Within r²SCAN and r²SCAN+rVV10, hexagonal mercury(II) oxide is found to have a highest polar longitudinal frequency of 641 cm-1.
Within r²SCAN and PBEsol+U, Cr4SiSe8 in F-43m, cubic is found to have a highest polar longitudinal frequency of 370 cm-1.
La4Bi2S9 in Pnma, orthorhombic was studied in r²SCAN and r²SCAN+rVV10, where its highest polar longitudinal frequency equals 327 cm-1.
Na2Ga2GeSe6 in Fdd2, orthorhombic was studied in r²SCAN and r²SCAN+rVV10, where its highest polar longitudinal frequency equals 304 cm-1.
Within r²SCAN and r²SCAN+rVV10, AlPSe2S2 in P222 is found to have a highest polar longitudinal frequency of 591 cm-1.
Within r²SCAN and r²SCAN+rVV10, Ba3Bi2Te2S4 in R-3m, rhombohedral is found to have a highest polar longitudinal frequency of 266 cm-1.
Within r2SCAN meta-GGA, Cu2InAlS4 in I-4 is found to have a highest polar longitudinal frequency of 450 cm-1.
nickel ultraphosphate (NiP4O11) in P-1, triclinic was studied in r²SCAN+U and HSE06, where its highest polar longitudinal frequency equals 1382 cm-1.
chalcopyrite In0.5Al0.5As was studied in r²SCAN and r²SCAN+rVV10, where its highest polar longitudinal frequency equals 376 cm-1.
wurtsalt ZnZrN2 was studied in r2SCAN meta-GGA, where its highest polar longitudinal frequency equals 735 cm-1.
Within r²SCAN and r²SCAN+rVV10, RbSc5Te8 in C2/m, monoclinic is found to have a highest polar longitudinal frequency of 274 cm-1.
Within r²SCAN and r²SCAN+rVV10, quadruple perovskite Cs4Bi2CdCl12 is found to have a highest polar longitudinal frequency of 293 cm-1.
Pb2UTeO8 in P2_1/c, monoclinic was studied in r2SCAN meta-GGA, where its highest polar longitudinal frequency equals 825 cm-1.
Within r²SCAN and r²SCAN+rVV10, Ag2ScGaSe4 in I-4, tetragonal is found to have a highest polar longitudinal frequency of 308 cm-1.
Experimentally, ZnS (phase not stated) has a zone-centre LO phonon of 353 cm⁻¹ (single crystal, Raman scattering). 10H-ZnS in P63mc was studied in r2SCAN meta-GGA, where its highest polar longitudinal frequency equals 342 cm-1.
MgFeP2O7 in P-1, triclinic was studied in r²SCAN+U and HSE06, where its highest polar longitudinal frequency equals 1249 cm-1.